Calculated properties

Au3In3Sb (space group R-3) / DFT (r2SCAN) / electrons per atom (filled shells, Au 5d) 9.6 / band centre from the Fermi level (filled shells, Au 5d) -4.96 eV / electrons per atom (filled shells, In 5s) 1.4 / band centre from the Fermi level (filled shells, In 5s) -5.12 eV / electrons per atom (filled shells, In 5p) 1.8 / band centre from the Fermi level (filled shells, In 5p) -3.68 eV
RbKOsCl6 (space group P312) / r2SCAN+rVV10 / electrons per atom (filled shells, Rb 4p) 6.0 / band centre from the valence band top (filled shells, Rb 4p) -10.41 eV / electrons per atom (filled shells, K 3p) 6.0 / band centre from the valence band top (filled shells, K 3p) -12.87 eV / electrons per atom (filled shells, Os 5d) 6.0 / band centre from the valence band top (filled shells, Os 5d) -3.54 eV
AlSeCl (space group C2/m) / r2SCAN+rVV10 / electrons per atom (filled shells, Al 3p) 1.6 / electrons per atom (filled shells, Se 4p) 4.5 / band centre from the valence band top (filled shells, Se 4p) -1.85 eV / electrons per atom (filled shells, Cl 3p) 5.5 / band centre from the valence band top (filled shells, Cl 3p) -2.18 eV
Tl2BaRuF8 (space group P2/m) / DFT (r2SCAN) / electrons per atom (filled shells, Tl 6s) 1.9 / band centre from the valence band top (filled shells, Tl 6s) -3.22 eV / electrons per atom (filled shells, Tl 6p) 0.4 / band centre from the valence band top (filled shells, Tl 6p) -4.12 eV / electrons per atom (filled shells, Ba 5p) 5.9 / band centre from the valence band top (filled shells, Ba 5p) -11.31 eV
Sc3HfNi4 (space group I4/mmm) / DFT (r2SCAN) / electrons per atom (filled shells, Sc 3d) 1.9 / band centre from the Fermi level (filled shells, Sc 3d) -2.29 eV / electrons per atom (filled shells, Hf 5d) 3.2 / band centre from the Fermi level (filled shells, Hf 5d) -2.65 eV / electrons per atom (filled shells, Ni 3d) 8.9 / band centre from the Fermi level (filled shells, Ni 3d) -2.20 eV
VCuZnAl (space group P4mm) / DFT (r2SCAN) / electrons per atom (filled shells, V 3d) 4.1 / band centre from the Fermi level (filled shells, V 3d) -1.81 eV / electrons per atom (filled shells, Cu 3d) 9.8 / band centre from the Fermi level (filled shells, Cu 3d) -3.87 eV / electrons per atom (filled shells, Zn 3d) 10 / band centre from the Fermi level (filled shells, Zn 3d) -7.68 eV
Zr3Ni2 (space group Immm) / DFT (r2SCAN) / electrons per atom (filled shells, Zr 4d) 3.2 / band centre from the Fermi level (filled shells, Zr 4d) -1.89 eV / electrons per atom (filled shells, Ni 3d) 8.8 / band centre from the Fermi level (filled shells, Ni 3d) -2.52 eV
MgAg2Sb (space group P4/mmm) / DFT (r2SCAN) / electrons per atom (filled shells, Ag 4d) 9.9 / band centre from the Fermi level (filled shells, Ag 4d) -5.27 eV / electrons per atom (filled shells, Sb 5s) 1.8 / band centre from the Fermi level (filled shells, Sb 5s) -9.70 eV / electrons per atom (filled shells, Sb 5p) 4.3 / band centre from the Fermi level (filled shells, Sb 5p) -3.42 eV